hybrid DFT (HSE06) run on GaZnNi2Pd2Hf2 in No. 115, 1/1 superlattice finished: density of states within about 0.4 eV of the Fermi energy = 0.415 states/eV per atom
revTPSS run on HfAuGeSi in P4/nmm finished: density of states within about 0.4 eV of the Fermi energy = 0.397 states/eV per atom